Calculated properties

| crystal | symmetry | method | result |
|---|---|---|---|
| Y-Ag-Ga compound YAgGa$_3$ | I$\bar{4}$m2, no. 119 | r²SCAN | CIE L* 78; a* -1; color parameter b* -2; CIELAB chroma C* 2 |
| Ca2Ag2USe6 | No. 12 | r2SCAN+rVV10 | average Bader volume of Ag 20.7 Å^3; average Bader volume of Ca 13.8 Å^3; average Bader volume of U 18.7 Å^3; average Bader volume of Se 34.1 Å^3 |